Calculated properties

Within optB88-vdW, a Co₄Pt₂Ni(100) slab (C2/m) (t_film = 12.7 Å) is found to have a net spin moment of 1.20 Bohr magnetons per atom.
A free-standing 2D crystal of CrPSe₄ (C2/m) (1 layer thick) was studied in DFT (LDA), where its net spin moment equals 0.48 Bohr magnetons per atom.
Within DFT (LDA), a sheet of FeCl2 (R-3m) (2 layers) is found to have a net spin moment of 1.33 Bohr magnetons per atom.
Within DFT-PBEsol, La₃VO₆ (P-62m) is found to have a net spin moment of 0.20 Bohr magnetons per atom.
Within DFT-PBEsol, a NiAs-type manganese monoantimonide(10-10) slab (t_film = 3.5 Å) is found to have a net spin moment of 1.77 Bohr magnetons per atom.
Within DFT-PBE, CoNi₃Al₄ (Im-3m) is found to have a net spin moment of 0.11 Bohr magnetons per atom.
a triclinic copper(II) metavanadate(100) slab (t_film = 13.3 Å) was studied in vdW-DF-C09 (remark: doubtful), where its net spin moment equals 0.04 Bohr magnetons per atom.
Within DFT (LDA), VSnS₂Se₂ (Pm) is found to have a net spin moment of 0.09 Bohr magnetons per atom.
A free-standing 2D crystal of MnCrAl₂O₄Cl₄ (Fmm2) (1 layer thick) was studied in r²SCAN+rVV10, where its net spin moment equals 0.58 Bohr magnetons per atom.
Within vdW-DF-cx, a free-standing 2D crystal of VPtSe₂Te₂ (Cm) (2 layers thick) is found to have a net spin moment of 0.13 Bohr magnetons per atom.
elemental iron (Fm-3m) was studied in rSCAN, where its net spin moment equals 2.54 Bohr magnetons per atom. Measurements on Fe (Im-3m) find a saturation moment per atom of 2.221 μB (extrapolated to 0 K).
a RhCo₄(110) slab (I4/m) (t_film = 7.9 Å) was studied in DFT-PBEsol, where its net spin moment equals 1.54 Bohr magnetons per atom.